formula & space group & case & method & remark & result \\
\hline
hexagonal MoC & P$\bar{6}$m2, #187 & palladium impurity atoms dissolved, rich limits from the elemental reference phases or the onset of spontaneous vacancy formation, neglecting secondary compound phases & PBEsol on r²SCAN geometries & the same calculation in r2SCAN missed its lab check & Mo-rich equilibrium activation enthalpy of diffusion via V_Mo, with its most stable site as the zero of energy 8.95 eV; C-rich equilibrium activation enthalpy of diffusion via V_Mo, with its most stable site as the zero of energy 8.50 eV \\
cubic Mo$_3$Si & Pm$\bar{3}$n, #223 & potassium impurity atoms dissolved, rich limits from the elemental reference phases or the onset of spontaneous vacancy formation, neglecting secondary compound phases & RPBE on r²SCAN geometries & the same calculation in r2SCAN missed its lab check & Mo-rich equilibrium activation enthalpy of diffusion via V_Mo, with its most stable site as the zero of energy 3.78 eV; Si-rich equilibrium activation enthalpy of diffusion via V_Mo, with its most stable site as the zero of energy 3.37 eV \\